{"compound": "InGaZnO₄ with an amorphous structure", "system": "Ga atom (bonded to 5 O and 1 H; to 5 O without the defect; 1.95 Å from the defect) at an O vacancy holding one H (charge -1; as H on metal; the missing O was bonded to 2 Ga and 2 Zn; nearest metals Zn at 2.0 Å, Ga at 2.0 Å, Zn at 2.0 Å, Ga at 2.4 Å and Zn at 3.3 Å)", "method": "HSE06 on r²SCAN geometries", "remark": "such values missed their lab check; a learned potential made the glass; metals trap two of the electrons, and in HSE06 such forms are almost never as stable as charge +1", "NQCC C_Q for Ga-71 [MHz]": -19.3}